With r2SCAN + SOC, we obtain for electrons in Ca2LaAgSe4 (P2/m) a maximum PF/τ at 300 K of 8.0 ×10¹⁰ W/(m K² s), a maximum PF/τ at 600 K of 18 ×10¹⁰ W/(m K² s) and a maximum PF/τ at 900 K of 26 ×10¹⁰ W/(m K² s).
With r2SCAN, we obtain for CaZn(CO3)2 (R-3) (at 300 K) a cubic force at classical thermal amplitudes (% of harmonic) of 13, a percentage contribution of four-phonon processes to the scattering of heat-carrying phonons of 11 and a tunnelling contribution as a percentage of thermal conductivity of 10.